{"compound": "reaction [Al(H₂O)₆]³⁺ + CHO₂⁻ ⇌ [Al(CHO₂)(H₂O)₅]²⁺ + H₂O in aqueous solution", "system": "ligand, in any protonation state: formate", "method": "DLPNO-CCSD(T)/CBS//B3LYP-D4 plus ωB97M-V/SMD solvation with no outer waters", "remark": "the same calculation in ωB97M-V/SMD missed its lab check; the method's mean absolute error on like measurements is 9.5 log units", "log10 of the stability constant at 25 °C": 12.0}
{"compound": "reaction [Cu(H₂O)₆]²⁺ + H₂PO₂⁻ ⇌ [Cu(H₂PO₂)(H₂O)₅]⁺ + H₂O in aqueous solution", "system": "ligand, in any protonation state: hypophosphite", "method": "ωB97M-V/SMD//B3LYP-D4 with no outer waters", "remark": "this method missed its lab check; the method's mean absolute error on like measurements is 8.1 log units", "log10 of the stability constant at 25 °C": 8.3, "standard reaction Gibbs energy at 25 °C [kJ mol⁻¹]": -47.3}
{"compound": "reaction [Al(H₂O)₆]³⁺ + C₂H₃O₂⁻ ⇌ [Al(C₂H₃O₂)(H₂O)₅]²⁺ + H₂O in aqueous solution", "system": "ligand, in any protonation state: acetate", "method": "ωB97M-V/C-PCM//B3LYP-D4 with no outer waters", "remark": "the same calculation in ωB97M-V/SMD missed its lab check", "log10 of the stability constant at 25 °C": 22.3}
{"compound": "reaction [Bi(H₂O)₈]³⁺ + C₆H₄N₃⁻ ⇌ [Bi(C₆H₅N₃)(OH)(H₂O)₆]²⁺ + H₂O in aqueous solution", "system": "ligand, in any protonation state: benzotriazole", "method": "PBE0-D3(BJ)/SMD//B3LYP-D4 with no outer waters", "remark": "the same calculation in ωB97M-V/SMD missed its lab check; the method's mean absolute error on like measurements is 8.8 log units", "log10 of the stability constant at 25 °C": 10.1}
{"compound": "ligand substitution in water (C₂O₄²⁻ + [Au(H₂O)₄]³⁺ ⇌ [Au(C₂O₄)(H₂O)₂]⁺ + 2 H₂O)", "system": "ligand, in any protonation state: oxalate", "method": "r2SCAN-D4/SMD//B3LYP-D4 with 12 explicit outer waters", "remark": "the same calculation in ωB97M-V/SMD missed its lab check; the method's mean absolute error on like measurements is 1.9 log units", "log10 of the stability constant at 25 °C": 13.6}
{"compound": "[Ba(H₂O)₉]²⁺ + C₂O₄²⁻ = [Ba(C₂O₄)(H₂O)₈] + H₂O (aqueous)", "system": "ligand, in any protonation state: oxalate", "method": "ωB97M-V/SMD//B3LYP-D4 with no outer waters", "remark": "this method missed its lab check; the method's mean absolute error on like measurements is 8.1 log units", "log10 of the stability constant at 25 °C": 3.9, "standard reaction Gibbs energy at 25 °C [kJ mol⁻¹]": -22.5}
{"compound": "the aqueous equilibrium [Sc(H2O)7]³⁺ + HO2⁻ ⇌ [Sc(HO2)(H2O)5]²⁺ + 2 H2O", "system": "ligand, in any protonation state: peroxide", "method": "ωB97M-V/SMD//B3LYP-D4 with no outer waters", "remark": "this method missed its lab check; the method's mean absolute error on like measurements is 8.1 log units", "log10 of the stability constant at 25 °C": 23.3, "standard reaction Gibbs energy at 25 °C [kJ mol⁻¹]": -132.9}
{"compound": "reaction [Pt(H₂O)₄]²⁺ + CH₂N₅⁻ ⇌ [Pt(CH₃N₅)(OH)(H₂O)₂]⁺ + H₂O in aqueous solution", "system": "ligand, in any protonation state: 5-aminotetrazolate", "method": "ωB97M-V/C-PCM//B3LYP-D4 with no outer waters", "remark": "the same calculation in ωB97M-V/SMD missed its lab check", "log10 of the stability constant at 25 °C": 29.2}
{"compound": "reaction [Cd(H₂O)₇]²⁺ + NH₂OH ⇌ [Cd(NH₂OH)(H₂O)₅]²⁺ + 2 H₂O in aqueous solution", "system": "ligand, in any protonation state: hydroxylamine", "method": "DLPNO-CCSD(T)/CBS//B3LYP-D4 plus ωB97M-V/SMD solvation with no outer waters", "remark": "the same calculation in ωB97M-V/SMD missed its lab check; the method's mean absolute error on like measurements is 9.5 log units", "log10 of the stability constant at 25 °C": 2.9}
{"compound": "reaction [Au(H₂O)₄]³⁺ + C₃H₂O₄²⁻ ⇌ [Au(C₃H₃O₄)(OH)(H₂O)₂]⁺ + H₂O in aqueous solution", "system": "ligand, in any protonation state: malonate", "method": "ωB97M-V/SMD//B3LYP-D4 with 12 explicit outer waters", "remark": "this method missed its lab check; the method's mean absolute error on like measurements is 1.8 log units", "log10 of the stability constant at 25 °C": 14.2, "standard reaction Gibbs energy at 25 °C [kJ mol⁻¹]": -80.9}
{"compound": "reaction [Co(H₂O)₆]³⁺ + C₃H₃N₂⁻ ⇌ [Co(C₃H₄N₂)(OH)(H₂O)₄]²⁺ + H₂O in aqueous solution", "system": "ligand, in any protonation state: pyrazole", "method": "PBE0-D3(BJ)/SMD//B3LYP-D4 with 12 explicit outer waters", "remark": "the same calculation in ωB97M-V/SMD missed its lab check; the method's mean absolute error on like measurements is 2.2 log units", "log10 of the stability constant at 25 °C": 19.5}
{"compound": "reaction of [In(NH₂OH)(H₂O)₅]³⁺ with NH₂OH in water to yield [In(NH₂OH)₂(H₂O)₄]³⁺ and H₂O", "system": "ligand, in any protonation state: hydroxylamine", "method": "DLPNO-CCSD(T)/CBS//B3LYP-D4 plus ωB97M-V/SMD solvation with no outer waters", "remark": "the same calculation in ωB97M-V/SMD missed its lab check; the method's mean absolute error on like measurements is 9.5 log units", "log10 of the stability constant at 25 °C": 4.1}
{"compound": "reaction [Al(H₂O)₆]³⁺ + H₂NSO₃⁻ ⇌ [Al(H₂NSO₃)(H₂O)₅]²⁺ + H₂O in aqueous solution", "system": "ligand, in any protonation state: sulfamate", "method": "ωB97M-V/SMD//B3LYP-D4 with no outer waters", "remark": "this method missed its lab check; the method's mean absolute error on like measurements is 8.1 log units", "log10 of the stability constant at 25 °C": 3.8, "standard reaction Gibbs energy at 25 °C [kJ mol⁻¹]": -21.8}
{"compound": "reaction [Fe(H₂O)₆]³⁺ + C₂H₆O₇P₂²⁻ ⇌ [Fe(C₂H₇O₇P₂)(OH)(H₂O)₄]⁺ + H₂O in aqueous solution", "system": "ligand, in any protonation state: 1-hydroxyethane-1,1-diphosphonate", "method": "ωB97M-V/SMD//B3LYP-D4 with no outer waters", "remark": "this method missed its lab check; the method's mean absolute error on like measurements is 8.1 log units", "log10 of the stability constant at 25 °C": 23.1, "standard reaction Gibbs energy at 25 °C [kJ mol⁻¹]": -132.1}
{"compound": "[Ru(NH₂OH)(H₂O)₅]^2+ + NH₂OH <=> [Ru(NH₂OH)₂(H₂O)₄]^2+ + H₂O (aqueous)", "system": "ligand, in any protonation state: hydroxylamine", "method": "ωB97M-V/SMD//B3LYP-D4 with 12 explicit outer waters plus a DLPNO-CCSD(T) correction found without them", "remark": "the same calculation in ωB97M-V/SMD missed its lab check; the method's mean absolute error on like measurements is 2.3 log units", "log10 of the stability constant at 25 °C": 8.0}
{"compound": "binding of the C₂H₄NO₂⁻ anion to [Fe(C₂H₅NO₂)(OH)(H₂O)₄]²⁺ yielding [Fe(C₂H₄NO₂)₂(H₂O)₂]⁺ + 3 H₂O in water", "system": "ligand, in any protonation state: glycinate", "method": "ωB97M-V/C-PCM//B3LYP-D4 with no outer waters", "remark": "the same calculation in ωB97M-V/SMD missed its lab check", "log10 of the stability constant at 25 °C": 20.7}